compound & space group & system & theory & remark & result \\
\hline
4H-SiC & #186 & $\mathrm{Si_{C}}$-$\mathrm{Si_{C}}$ complex, 4H polytype, charge +1, spin 1/2, on the hexagonal site of C and the hexagonal site of C, about Cs symmetry, nucleus: Si with 3 C at 1.86 to 1.87 Å and 1 Si at 2.22 Å, 2.22 Å from the atom with the most spin, mean of 2 alike & HSE & - & net spin on the atom (in its Voronoi cell) 0.098 electrons; net s spin on the atom (in its PAW sphere) 0.006 electrons; net p spin on the atom (in its PAW sphere) 0.044 electrons; net d spin on the atom (in its PAW sphere) 0.011 electrons \\
wurtzite ZnO & P63mc & Rh on Zn's site, charge 0, spin 3/2, about C3v symmetry, nucleus: Rh with 4 O at 2.11 to 2.14 Å, part of the defect and with the most spin & DD-PBE0 on HSE06 geometries & - & net spin on the atom (in its Voronoi cell) 2.339 electrons \\
InP & - & $\mathrm{Si_{In}}$-$\mathrm{H_{i}}$ complex, charge +1, spin 1/2, about C3v symmetry, nucleus: P with 4 In at 2.55 to 2.56 Å, 8.67 Å from the atom with the most spin, mean of 3 alike & r²SCAN on HSE06 geometries & this charge is never the stable one & net spin on the atom (in its Voronoi cell) 0.015 electrons \\
tetragonal rutile SnO$_2$ & - & $\mathrm{Cu_{Sn}}$ defect, charge 0, spin 3/2, about C2v symmetry, nucleus: Sn with 6 O at 2.05 to 2.08 Å, 3.58 Å from the atom with the most spin, mean of 2 alike & r²SCAN on HSE06 geometries & the ground state is unsure & net spin on the atom (in its Voronoi cell) 0.001 electrons \\
monoclinic HfO$_2$ & #14 & $\mathrm{Nb_{Hf}}$-$\mathrm{Sr_{Hf}}$ complex, charge -2, spin 1/2, about C1 symmetry, nucleus: Hf with 7 O at 2.04 to 2.25 Å, 3.55 Å from the atom with the most spin & r²SCAN on HSE06 geometries & - & net spin on the atom (in its Voronoi cell) 0.002 electrons \\
GaP & - & $\mathrm{Cd_{Ga}}$-$\mathrm{O_{P}}$ complex, charge -1, spin 1/2, about C3v symmetry, nucleus: Ga with 4 P at 2.36 to 2.38 Å, 4.0 Å from the atom with the most spin, mean of 6 alike & DD-PBE0 on HSE06 geometries & this charge is never the stable one; probably depends on the cell's size & net spin on the atom (in its Voronoi cell) 0.016 electrons \\
diamond cubic Si & Fd-3m & B on Si's site next to Te on Si's site, charge 0, spin 1/2, about Cs symmetry, nucleus: Si with 4 Si at 2.36 Å, 4.5 Å from the atom with the most spin & DD-PBE0 on HSE06 geometries & the cell is far too small for this state; sensitive to the k-mesh & net spin on the atom (in its Voronoi cell) 0.002 electrons \\
AlN & - & $\mathrm{Pt_{Al}}$ defect, charge 0, spin 3/2, about C3v symmetry, nucleus: Pt with 4 N at 2.09 to 2.10 Å, part of the defect and with the most spin & r²SCAN on HSE06 geometries & - & net spin on the atom (in its Voronoi cell) 1.466 electrons \\